{"compound": "m-hafnia", "system": "Ca_Hf, charge -1, spin 1/2, about C1 symmetry, nucleus: Hf with 7 O at 2.04 to 2.20 Å, 2.09 Å from the atom with the most spin", "method": "DD-PBE0 on HSE06 geometries", "remark": "this charge is never the stable one; the isotropic part lacks core polarization", "isotropic component of the ¹⁷⁷Hf hyperfine tensor [MHz]": -21.2, "¹⁷⁷Hf anisotropic hyperfine parameter b (A∥ = a + 2b) [MHz]": -0.78}